Within DFT-HSE06, an O vacancy with added 2 H near the interface of monoclinic HfO2(001) on amorphous SiO2 (0.2 Å into the monoclinic HfO2 from interface 1) (remark: one site in one model; the passivant doesn't stay bonded at the defect; the defect moves or rebonds away from this site; a nearby site is lower; a lower state of another sort isn't counted; includes a wider rearrangement of the stack; this method missed its lab check) is found to have an E(+4/+2) − E$_{v}$, m-HfO$_{2}$ of 3.29 eV.